Task: estimate the hybrid DFT (HSE06) result for monoclinic YMnF7 [P21/c].
Answer: calculated direct band gap 5.15 eV

Task: estimate the DFT (r2SCAN) result for Tm2Ni2Sn [P4/mbm].
Answer: ε2 at 0.5 eV excluding the intraband (Drude) term 51, ε2 at 0.75 eV excluding the intraband (Drude) term 59, ε2 at 1 eV excluding the intraband (Drude) term 31, ε2 at 1.25 eV excluding the intraband (Drude) term 27, ε2 at 1.5 eV excluding the intraband (Drude) term 26 and ε2 at 2 eV excluding the intraband (Drude) term 19

Q: What does r2SCAN+rVV10 shifted to the HSE06 gap give for C14H12BrNO [P-1]?
A: The refractive index n at 22° from [010] (λ = 589 nm) is 1.58, the real part of the refractive index at 589 nm with the electric field 34° off the a axis is 1.99 and the refractive index (589 nm, 19° from c) is 2.15.

Task: estimate the r2SCAN+rVV10 shifted to the HSE06 gap result for tetragonal BaSrZrS4 [I4mm].
Answer: long-wavelength limit of the optical refractive index n∞ 2.53, optical dielectric constant 6.42, index of refraction at 589 nm 2.83, static electronic birefringence 0.026, birefringence at a wavelength of 589 nm 0.027 and threshold energy for direct absorption of 1 per micrometer 1.70 eV

Q: What does DFT (r2SCAN) give for Sc3NiIr2 [Cmmm]?
A: The modulus of rigidity (G) is 52.4 GPa, the elastic modulus (E) is 141 GPa, the negative ratio of transverse to axial strain is 0.35, the density is 9.80 g/cm3, the K is 155 GPa and the universal anisotropy index A^U is 2.3.

Q: What does r2SCAN+U+rVV10 give for Rb2MnBr3Cl [Ama2]?
A: The energy above hull (E_hull) is 43 meV/atom and the density is 3.45 g/cm3.

Q: What does r2SCAN+U give for monoclinic K3PuF6 [P21/c]?
A: The K 3p orbital occupancy per atom is 6.0, the potassium 3p band centre (filled states only, valence band top at zero) is -13.71 eV, the Pu 6d orbital occupancy per atom is 0.9, the plutonium 6d band centre (filled states only, valence band top at zero) is -5.54 eV, the Pu 5f orbital occupancy per atom is 5.2 and the plutonium 5f band centre (filled states only, valence band top at zero) is -0.39 eV.

Task: estimate the DFT (r2SCAN) result for tetragonal NbNi6Ga [P4/mmm].
Answer: stiffness matrix element C11 316 GPa, stiffness matrix element C12 164 GPa, stiffness matrix element C13 174 GPa, stiffness matrix element C33 297 GPa, stiffness matrix element C44 137 GPa and stiffness matrix element C66 128 GPa